Computed values

[r2SCAN+rVV10] PdAu3In3Sn3 (space group P3m1) (remark: doubtful): density of states N(E) averaged over approximately E_F ± 0.4 eV = 0.298 states/eV per atom
[HSE06] ordered In0.625Ga0.375Sb (space group P1, triclinic), substitutional Si impurity at the Ga site (Si_Ga) (site 3 of 3), 1/6 substitution (remark: doubtful: it includes the strain energy of another functional's geometry): substitution energy E_sub = 1.52 eV
[HSE06] PbO2 (space group Pnma), (100) surface, 8.1 Å film (remark: doubtful: this k-mesh is coarse for a metal): ionisation energy = 7.83 eV
[r2SCAN+SOC] Nb3W (space group R-3m), (0001) surface, 3.7 Å film: vacuum work function = 3.72 eV
[OFR2] beta-Ga2Se3, substitutional Cd impurity at the Ga site (Cd_Ga) (site 2 of 2), 1/20 substitution (remark: doubtful: the moment doesn't fit the electron count, so bands are partly filled on this k-mesh): total spin magnetic moment of the cell = 0.757 μ_B, highest spin magnetic moment among all atomic sites = 0.205 μ_B
[HSE06] Al1 Co3 Pt2 (space group P4/mmm, tetragonal), (110)-oriented surface, slab thickness = 7.6 Å: magnetic moment per atom = 1.07 μ_B/atom
[r2SCAN+rVV10] Cr1 Cs1 Se2 (space group R-3m, rhombohedral), (11-20)-oriented surface, slab thickness = 3.9 Å: magnetic moment per atom = 0.75 μ_B/atom
[PBEsol] ordered NaLiMg0.5Zn0.5Te2 (space group Cm, monoclinic): longitudinal wave speed c_L in a polycrystal = 3.273 km s⁻¹, v_t (polycrystal) = 1.823 km s⁻¹, Debye temperature from elastic constants = 202.6 K
[optPBE-vdW] CsCl-type TiRu, substitutional Nb impurity at the Ti site (Nb_Ti), 1/16 substitution (remark: doubtful: it includes the strain energy of another functional's geometry): substitution energy E_sub = 0.95 eV
[SOGGA] In3 La3 Pt2 Rh1 (space group P31m, trigonal), neutral In monovacancy (V_In), supercell of 27 atoms: density of states N(E) averaged over approximately E_F ± 0.4 eV = 0.731 states/eV per atom
[r²SCAN] paratellurite (TeO2), substitutional Fe impurity at the Te site (Fe_Te), 1/16 substitution: total spin magnetic moment of the cell = 4 μ_B, highest spin magnetic moment among all atomic sites = 3.046 μ_B
[BEEF-vdW] Al2 Cr1 Ir1 (space group Fm-3m, cubic), (110)-oriented surface, slab thickness = 8.5 Å: magnetic moment per atom = 0.84 μ_B/atom
[rVV10] Se4 Sn1 Zr1 (space group P21/m, monoclinic), substitutional Al impurity at the Sn site (Al_Sn), 1/6 substitution: theoretical E_gap (HOMO-LUMO) = 0.000 eV
[HSE06] In2AlPAs2 (space group P-3m1), neutral As vacancy, 24-atom cell, from the pure elements (remark: doubtful: it includes the strain energy of another functional's geometry): formation energy = 0.19 eV
[r²SCAN] ordered GaP0.75As0.125Sb0.125 (space group Amm2, orthorhombic), neutral P monovacancy (V_P) (site 3 of 3), supercell of 32 atoms: mean outward relaxation of the nearest neighbours around the defect = -0.076 Å, largest atomic shift in the host crystal = 0.409 Å
[HSE06+D3] PtS2 (space group R-3m), sheet, 2 layers (remark: doubtful): electron effective mass = 0.35 m_0